{"compound": "Mg2Ru2P", "space_group": "#127", "method": "HSE06", "average DOS within approximately ±0.2 eV of the Fermi level [states/eV per atom]": 0.226}
{"compound": "BaGa2Ge2", "space_group": "Cmcm", "system": "(100) surface, 8.8 Å film", "method": "PBEsol", "average DOS within approximately ±0.2 eV of the Fermi level [states/eV per atom]": 0.328}
{"compound": "Pd7SnSb2", "space_group": "#69", "system": "Ge_Sb defect, 1 out of 6", "method": "SOGGA", "average DOS within approximately ±0.4 eV of the Fermi level [states/eV per atom]": 0.345}
{"compound": "ordered Mg0.5Cd0.5S(0 1 0) slab", "space_group": "#26", "system": "thickness t = 14.1 Å", "method": "PBEsol", "calculated E_gap [eV]": 2.20}
{"compound": "MgPd2Cu", "space_group": "#123", "system": "Zn_Pd defect, 1 out of 16", "method": "r2SCAN", "average DOS within approximately ±0.4 eV of the Fermi level [states/eV per atom]": 0.277}
{"compound": "ScAuAl", "space_group": "#190", "system": "neutral Al_Sc defect, 36 atoms per supercell", "method": "rVV10", "average DOS within approximately ±0.4 eV of the Fermi level [states/eV per atom]": 0.462}
{"compound": "Y2Ni4ZnAs3", "space_group": "#115", "system": "neutral V_Y defect, 30 atoms per supercell", "method": "LDA", "average DOS within approximately ±0.4 eV of the Fermi level [states/eV per atom]": 0.610}
{"compound": "WCo5Al4(1 1 0) slab", "space_group": "#123", "system": "thickness t = 7.8 Å", "method": "PBEsol", "work function φ [eV]": 4.89}